Computed values

| formula | space group | method | result |
|---|---|---|---|
| Ti₄AlAsN₂ | P6̄m2 | DFT (r2SCAN) | field gradient Vzz (Al) -4.48 ×10²¹ V/m²; field gradient's asymmetry (Al) 0.00; quadrupole coupling size (Al) 15.9 MHz; highest NQR line (Al) 4.77 MHz; field gradient Vzz (As) -8.30 ×10²¹ V/m²; field gradient's asymmetry (As) 0.00 |
| NaAcOsO6 | P312 | DFT (r2SCAN) | field gradient Vzz (O) 2.55 ×10²¹ V/m²; field gradient's asymmetry (O) 0.14; quadrupole coupling size (O) 1.58 MHz; highest NQR line (O) 0.472 MHz |
| Tl₂LaP₂S₇ | C2/m | r2SCAN+rVV10 | field gradient Vzz (La) -11.5 ×10²¹ V/m²; field gradient's asymmetry (La) 0.75; quadrupole coupling size (La) 57.3 MHz; highest NQR line (La) 11.5 MHz |
| Pd-Cu-Zn compound Pd₇Cu₂Zn₂ | C2/m | DFT (r2SCAN) | field gradient Vzz (Cu) -1.41 ×10²¹ V/m²; field gradient's asymmetry (Cu) 0.01; quadrupole coupling size (Cu) 7.50 MHz; highest NQR line (Cu) 3.75 MHz; field gradient Vzz (Zn) -1.57 ×10²¹ V/m²; field gradient's asymmetry (Zn) 0.51 |